Calculated properties

crystal; space group; system; theory; remark; result
reaction WCp2* → W(Cp)* + (Cp)* on W(110); -; -; rev-vdW-DF2; this method puts whole depositions too far uphill; energy change of the surface reaction, each species adsorbed on its own 0.12 eV
monoclinic HfO2; P21/c, #14; oxygen divacancy (V_O–V_O), ground-state configuration in each charge state; DD-r²SCAN; "the pair may not be bound; not checked against measurements"; "relaxation volume ΔV_rel of the +4 charge state, Fermi energy at the valence band edge 4.5 Å³; relaxation volume of the defect with charge +4, electron chemical potential at the CBM 9.5 Å³; slope of defect formation energy vs. (001) biaxial tensile strain, charge state +4, Fermi level at VBM 32 meV/%; first derivative of the defect formation energy with respect to tensile strain, [100] uniaxial stress, q = +4, Fermi level pinned at the top of the valence band 83 meV/%"
CsCl-type LiAg; -; -; RPBE; not checked against measurements; "λ 0.343; electron–phonon transport coupling parameter 0.336; ω_log 9.20 meV"
gas-phase dissociative ionization e⁻ + AcOMe → CH3C(O)OCH2⁺ + H + 2 e⁻; -; parent molecule: methyl acetate; CCSD(T)//ωB97X-D3(BJ); -; thermodynamic threshold energy at 0 K 11.36 eV
YMgCu4; F-43m, #216; relaxed using the r2SCAN functional; PBEsol; -; Fermi velocity averaged over the Fermi surface 5.53 ×10⁵ m/s
amorphous InGaZnO4; -; "In atom (bonded to 6 O; 3.86 Å from the defect) at an O vacancy (charge 0; the missing O was bonded to 1 In and 3 Ga; nearest metals Ga at 1.8 Å, Ga at 2.3 Å, Ga at 2.3 Å, In at 2.4 Å and Ga at 3.6 Å)"; LAK on r²SCAN geometries; "such values missed their lab check, which had only other elements; a learned potential made the glass; it may ionize in a larger cell"; quadrupole coupling constant C_Q of ¹¹⁵In -208 MHz
nitrogen-on-oxygen substitutional defect in amorphous indium-gallium-zinc oxide (In:Ga:Zn molar ratio of 2:1:1); -; at an O site with original In–O bond lengths of 2.02, 2.06 and 2.12 Å, EF at the CBM, referenced to ½N2 and ½O2; r2SCAN; "a learned potential made the glass; not checked against measurements, and a related check on crystals missed; a single hole may be bound too weakly; one site in one model"; energy of formation for charge state 0 4.84 eV
the gas-phase dissociative electron attachment e⁻ + Cu(acac)(CO) → Cu(CO) + acac⁻; -; acac: acetylacetonato; ωB97M-V//ωB97X-D3(BJ); not checked against measurements; thermodynamic threshold energy at 0 K 1.77 eV